First-principles data

| compound | system | method | remark | thermochemical threshold energy at 0 K [eV] |
|---|---|---|---|---|
| gas-phase ion-pair formation e⁻ + SiMe3(NC4H8) → SiMe2(NC4H8)⁺ + CH3⁻ + e⁻ | ligand: pyrrolidino | B2GP-PLYP-D3(BJ)//ωB97X-D3(BJ) | not checked against measurements | 9.05 |
| the gas-phase dissociative electron attachment e⁻ + SiMe(OMe)3 → SiMe(OMe)2 + OCH3⁻ | - | r²SCAN-D4//ωB97X-D3(BJ) | not checked against measurements | 3.51 |
| the gas-phase ion-pair formation e⁻ + MoO(acac)2 → Mo(acac)2⁺ + O⁻ + e⁻ | acac: acetylacetonato | PBE0-D3(BJ)//ωB97X-D3(BJ) | not checked against measurements | 10.20 |
| gas-phase dissociative ionization e⁻ + In(Me-amd) → In⁺ + Me-amd + 2 e⁻ | Me-amd: N,N'-dimethylacetamidinato | B2GP-PLYP-D3(BJ)//ωB97X-D3(BJ) | not checked against measurements | 9.15 |
| the gas-phase dissociative ionization e⁻ + WO2Br → WOBr⁺ + O + 2 e⁻ | - | r²SCAN-D4//ωB97X-D3(BJ) | not checked against measurements | 15.66 |
| fragmentation of an isolated GaH2(NH2) molecule into GaH2⁻ and NH2 upon electron attachment | - | r²SCAN-D4//ωB97X-D3(BJ) | not checked against measurements | 2.69 |
| gas-phase dissociative electron attachment e⁻ + SiEtCl → SiEt + Cl⁻ | - | CCSD(T)//ωB97X-D3(BJ) | not checked against measurements | 0.99 |
| the gas-phase dissociative ionization e⁻ + Si(NMe2)3(OEt) → Si(NMe2)3⁺ + OEt + 2 e⁻ | - | PBE0-D3(BJ)//ωB97X-D3(BJ) | not checked against measurements; a structure keeps a stray imaginary mode | 9.84 |
| gas-phase dissociative electron attachment e⁻ + SiMe3Cl → SiMe2Cl + CH3⁻ | - | PBE0-D3(BJ)//ωB97X-D3(BJ) | not checked against measurements | 3.88 |
| the gas-phase dissociative ionization e⁻ + Et2S → CH3CH2S + C2H5⁺ + 2 e⁻ | parent molecule: diethyl sulfide | CCSD(T)//ωB97X-D3(BJ) | not checked against measurements | 11.14 |
| gas-phase DEA reaction SiCl3(O2CH) + e⁻ → SiCl2(O2CH)⁻ + Cl | - | B2GP-PLYP-D3(BJ)//ωB97X-D3(BJ) | not checked against measurements | 1.73 |
| the gas-phase dissociative electron attachment e⁻ + CF3CO → CF2CO⁻ (rearranged) + F | parent molecule: trifluoroacetyl radical | CCSD(T)//ωB97X-D3(BJ) | not checked against measurements | 2.59 |
| formation of the CFCl2⁺/H⁻ ion pair in electron collisions with free CHFCl2 molecules | - | B2GP-PLYP-D3(BJ)//ωB97X-D3(BJ) | not checked against measurements | 11.70 |
| gas-phase dissociative ionization e⁻ + ZnMe → Zn + CH3⁺ + 2 e⁻ | - | PBE0-D3(BJ)//ωB97X-D3(BJ) | not checked against measurements | 10.69 |
| gas-phase electron-impact dissociative ionization e + GaF2Br → GaF2⁺ + Br + 2e | - | CCSD(T)//ωB97X-D3(BJ) | not checked against measurements | 12.83 |
| gas-phase dissociative ionization e⁻ + Hf(EtCp)(NMe2)2 → Hf(NMe2)2 + EtCp⁺ + 2 e⁻ | - | B2GP-PLYP-D3(BJ)//ωB97X-D3(BJ) | not checked against measurements; a ground state's spin is unsure | 12.14 |